DFT results

## Mg3S4Zn (space group P-43m)
DFT (r2SCAN) results
ZnS–MgS mixing energy (F-43m endmembers as reference): 10.62 meV atom⁻¹

## MgS2Zn (space group P-4m2)
PET-OMat-S (machine-learned potential) results
ZnS–MgS mixing energy (F-43m endmembers as reference): 12.77 meV atom⁻¹